Simulation summary

layer of Mo adatoms on the Si-terminated (10-11) surface of hexagonal MoSi2, simulation cell of 1.07 nm² in the surface plane by RPBE//rev-vdW-DF2 (remark: not checked against measurements) → average formation energy per adsorbate at a coverage of 0.9 nm⁻², relative to bulk Mo 0.89 eV
an adlayer of CH3O on Ru(10-11), 0.93 nm² cell by optB88-vdW//rev-vdW-DF2 (remark: lies above a mixture of thinner and denser layers in rev-vdW-DF2) → integral formation energy per adsorbate at 11.9 nm⁻² coverage, vs. CH4(g), H2O(g) and H2(g) 1.09 eV
CH3C adlayer on the Al-terminated γ-TiAl(110) surface, simulation cell of 1.37 nm² in the surface plane by RPBE//rev-vdW-DF2 (remark: not checked against measurements) → ΔE_f per adsorbate at 0.7 nm^-2 vs. CH4(g) and H2(g), mean 2.18 eV, ΔE_f per adsorbate at 2.9 nm^-2 vs. CH4(g) and H2(g), mean 2.19 eV, ΔE_f per adsorbate at 4.4 nm^-2 vs. CH4(g) and H2(g), mean 2.36 eV, ΔE_f per adsorbate at 5.8 nm^-2 vs. CH4(g) and H2(g), mean 2.54 eV, ΔE_f per adsorbate at 7.3 nm^-2 vs. CH4(g) and H2(g), mean 2.72 eV
Al(CH3) adsorbed on Al/Rh-terminated RhAl(110), simulation cell of 1.01 nm² in the surface plane by RPBE//rev-vdW-DF2 (remark: not checked against measurements) → average formation energy per adsorbed species at 1.0 per square nanometre, referred to solid aluminum and the gases CH4 and H2 -0.64 eV, average formation energy per adsorbed species at 2.0 per square nanometre, referred to solid aluminum and the gases CH4 and H2 -0.63 eV, average formation energy per adsorbed species at 4.0 per square nanometre, referred to solid aluminum and the gases CH4 and H2 -0.59 eV, average formation energy per adsorbed species at 5.9 per square nanometre, referred to solid aluminum and the gases CH4 and H2 -0.48 eV, average formation energy per adsorbed species at 6.9 per square nanometre, referred to solid aluminum and the gases CH4 and H2 -0.30 eV, average formation energy per adsorbed species at 7.9 per square nanometre, referred to solid aluminum and the gases CH4 and H2 -0.16 eV
SiF adlayer on the Ir(111) surface, simulation cell of 1.03 nm² in the surface plane by RPBE//rev-vdW-DF2 (remark: the surface itself rearranges) → integral formation energy per adsorbate at 11.6 nm⁻² coverage, vs. HF(g), SiH4(g) and H2(g) -1.87 eV
EtCp-covered NiSi(111) with Ni/Si termination, simulation cell of 1.16 nm² in the surface plane by rev-vdW-DF2 (remark: not checked against measurements; a forced packing, past saturation) → ΔE_f per adsorbate at 5.2 nm^-2 vs. CH4(g) and H2(g), mean 6.86 eV
layer of F adatoms on C54-TiSi2(131) with Si/Ti termination (lattice constants a < b < c), simulation cell of 1.11 nm² in the surface plane by r²SCAN+rVV10//rev-vdW-DF2 (remark: not checked against measurements; the surface itself rearranges; at best metastable in rev-vdW-DF2; may be far too high, as forms that rebuild the surface were set aside) → average formation energy per adsorbate at a coverage of 18.1 nm⁻², relative to gas-phase F2 -3.82 eV
an adlayer of atomic B on Mo(110), 1.12 nm² cell by r²SCAN+rVV10//rev-vdW-DF2 (remark: lies above a mixture of thinner and denser layers in rev-vdW-DF2) → ΔE_f per adsorbate at 2.7 nm^-2 vs. BH3(g) and H2(g), mean -1.37 eV, ΔE_f per adsorbate at 8.0 nm^-2 vs. BH3(g) and H2(g), mean -1.50 eV, ΔE_f per adsorbate at 14.3 nm^-2 vs. BH3(g) and H2(g), mean -1.44 eV, ΔE_f per adsorbate at 16.9 nm^-2 vs. BH3(g) and H2(g), mean -1.42 eV
oxygen adatom layer on the aluminum-terminated Al3Ta(110) surface, simulation cell of 1.4 nm² in the surface plane by RPBE//rev-vdW-DF2 (remark: not checked against measurements; the surface itself rearranges; lies above a mixture of thinner and denser layers in rev-vdW-DF2) → average formation energy per adsorbate at a coverage of 12.9 nm⁻², relative to gas-phase O2 -3.56 eV
overlayer of SiH3 on Si-terminated TaSi2(10-12), simulation cell of 1.53 nm² in the surface plane by r²SCAN+rVV10//rev-vdW-DF2 (remark: not checked against measurements; the surface itself rearranges; at best metastable in rev-vdW-DF2) → ΔE_f per adsorbate at 9.2 nm^-2 vs. SiH4(g) and H2(g), mean -0.22 eV
an adlayer of atomic H on Hf/N-terminated HfN(100), 1.03 nm² cell by optB88-vdW//rev-vdW-DF2 (remark: not checked against measurements; the program warned about an electronic state) → average formation energy per adsorbate at a coverage of 17.5 nm⁻², relative to gas-phase H2 -0.26 eV, average formation energy per adsorbate at a coverage of 19.5 nm⁻², relative to gas-phase H2 -0.24 eV, average formation energy per adsorbate at a coverage of 23.4 nm⁻², relative to gas-phase H2 -0.15 eV
atomic oxygen adsorbed as a layer on Co/Si-terminated CoSi2(110), simulation cell of 1.21 nm² in the surface plane by RPBE//rev-vdW-DF2 (remark: not checked against measurements; the surface itself rearranges) → average formation energy per adsorbate at a coverage of 9.9 nm⁻², relative to gas-phase O2 -3.19 eV
an adlayer of CN on Si-terminated PtSi(011) (axes b < a < c), 1.58 nm² cell by optB88-vdW//rev-vdW-DF2 (remark: not checked against measurements; the surface itself rearranges; at best metastable in rev-vdW-DF2; a forced packing, past saturation; may be far too high, as forms that rebuild the surface were set aside) → integral formation energy per adsorbate at 11.4 nm⁻² coverage, vs. CH4(g), NH3(g) and H2(g) 3.13 eV
CH3C adlayer on the Rh(111) surface, simulation cell of 1.01 nm² in the surface plane by rev-vdW-DF2 (remark: a forced packing, past saturation) → ΔE_f per adsorbate at 10.9 nm^-2 vs. CH4(g) and H2(g), mean 1.71 eV, ΔE_f per adsorbate at 11.9 nm^-2 vs. CH4(g) and H2(g), mean 1.99 eV
an adlayer of CH3C on Si-terminated tetragonal WSi2(112), 1.24 nm² cell by r²SCAN+rVV10//rev-vdW-DF2 (remark: not checked against measurements; the surface itself rearranges) → ΔE_f per adsorbate at 5.6 nm^-2 vs. CH4(g) and H2(g), mean 1.83 eV, ΔE_f per adsorbate at 6.4 nm^-2 vs. CH4(g) and H2(g), mean 1.90 eV, ΔE_f per adsorbate at 8.0 nm^-2 vs. CH4(g) and H2(g), mean 2.05 eV, ΔE_f per adsorbate at 8.8 nm^-2 vs. CH4(g) and H2(g), mean 2.20 eV
(110) facet of IrAl, Al/Ir-terminated, with adsorbed Al atoms, simulation cell of 1.02 nm² in the surface plane by optB88-vdW//rev-vdW-DF2 (remark: not checked against measurements) → average formation energy per adsorbate at a coverage of 1.0 nm⁻², relative to bulk Al -0.91 eV, average formation energy per adsorbate at a coverage of 3.9 nm⁻², relative to bulk Al -0.80 eV, average formation energy per adsorbate at a coverage of 9.8 nm⁻², relative to bulk Al -0.52 eV, average formation energy per adsorbate at a coverage of 11.7 nm⁻², relative to bulk Al -0.51 eV, average formation energy per adsorbate at a coverage of 13.7 nm⁻², relative to bulk Al -0.44 eV, average formation energy per adsorbate at a coverage of 15.6 nm⁻², relative to bulk Al -0.42 eV